{"compound": "bare cubic TaN(100), distorted", "system": "surface Ta atom (bonded to 5 N and H, and to C of the adsorbate; 0.6 Å below the adsorbate-free surface's top heavy atom) beside intact adsorbed AlMe2(OiPr), coverage 0.65 per nm²", "method": "r²SCAN ΔSCF on r²SCAN+rVV10 geometries", "remark": "its lab check passed, but had no case like this; the thin slab distorts; the surface is metastable, as it has a lower form; the slab is probably too thin, so it may be 0.4 eV off", "Ta 4f7/2 BE shift from the substrate signal [eV]": -0.15, "Ta 4f7/2 initial-state shift vs. the substrate line [eV]": -0.24, "Ta 4f7/2 final-state shift vs. the substrate line [eV]": 0.09}